First-principles data

HSE06 on r²SCAN+rVV10 geometries run on Al0.75Sc0.25N (wurtzite), In content 12.5% of cation sites, no applied stress, one quasirandom Al30Sc12In6N48 supercell, lowest-energy route found for polarity inversion of 48 f.u., path unconstrained finished: theoretical energy gap (at the transition state) = 3.76 eV
PBEsol run on HfO2:Ni (9.38 cat%) in the monoclinic P21/c phase with compensating V_O on 4.69% of sites, unstressed, disorder represented by a single Hf29Ni3O61 quasirandom cell (remark: not checked against measurements) finished: theoretical energy gap (counting any defect levels) = 0.52 eV
LDA run on parallel bilayer of CdI2-type ZnCl2 on H-MoTe2 in AbA CaB stacking, anion positions in capital letters, lowest plane first, strained to remove the lattice mismatch (remark: not checked against measurements) finished: theoretical energy gap = 1.25 eV
r2SCAN run on Si/Sn co-doped tetragonal HfO2 (P42/nmc) with 3.12% Si and 3.12% Sn on the cation sites, unstressed, disorder represented by a single Hf30SiSnO64 quasirandom cell (remark: not checked against measurements; the tetragonal cell is distorted, and is tetragonal only on average) finished: theoretical energy gap (counting any defect levels) = 4.68 eV
DD-PBE0 on r²SCAN+rVV10 geometries run on perovskite SrHfO3 with 2 Y for Sr and 1 Sr vacancy in 8 formula units, lowest arrangement found, stress-free, space group Pm (remark: not checked against measurements) finished: theoretical energy gap = 6.46 eV
HSE06 run on yttrium- and hydrogen-doped tetragonal Hf0.5Zr0.5O2 (space group P42/nmc) with Y on 3.12% of the cation sites and H on 1.56% of the anion sites, unstressed, disorder represented by a single Zr16Hf15YO63H quasirandom cell (remark: not checked against measurements) finished: theoretical energy gap (counting any defect levels) = 5.73 eV
PBEsol run on polar Pca2₁ Hf0.5Zr0.5O2 containing Be on 3.12% of cation sites together with compensating O-site vacancies on 1.56% of O sites, (001) growth plane, -2% biaxial strain, disorder represented by a single quasi-random Zr16Hf15BeO63 supercell (remark: not checked against measurements) finished: theoretical energy gap (counting any defect levels) = 3.86 eV
HSE06 on r²SCAN+rVV10 geometries run on wurtzite ZnO with Be on 8.33% of the cation sites, (0001) film at +2% biaxial strain, one quasi-random Zn44Be4O48 cell (remark: this method missed its lab check) finished: theoretical energy gap (counting any defect levels) = 2.81 eV
HSE06 on r²SCAN+rVV10 geometries run on Ce-doped polar orthorhombic Hf0.5Zr0.5O2 (Pca2₁) with Ce on 6.25% of cation sites, (001)-oriented film at 0% biaxial strain, single Hf15Zr15Ce2O64 special quasirandom structure, lowest unconstrained polarization-switching path found for 32 formula units finished: theoretical energy gap (at the transition state) = 4.07 eV
HSE06 on r²SCAN+rVV10 geometries run on monoclinic (P21/c) HfO2 with Al on 6.25% of the cation sites and Ta on 6.25% of the cation sites, clamped to the polar phase's (001) plane at -2% biaxial strain, in its own lowest orientation, one quasi-random Hf28Al2Ta2O64 cell (remark: not checked against measurements) finished: theoretical energy gap (counting any defect levels) = 5.27 eV
HSE06 on r²SCAN+rVV10 geometries run on Ga-doped layered hexagonal Al0.83Sc0.17N (50% of cation sites, layers held flat), unstressed, disorder represented by a single Ga24Al16Sc8N48 quasirandom cell (remark: this method missed its lab check) finished: theoretical energy gap (counting any defect levels) = 3.30 eV
r2SCAN run on monoclinic (P21/c) ZrO2 with Dy on 12.5% of the cation sites and compensating vacancies on 3.12% of the O sites, stress-free, one quasi-random Zr28Dy4O62 cell (remark: not checked against measurements; 4f levels left out) finished: theoretical energy gap (counting any defect levels) = 4.02 eV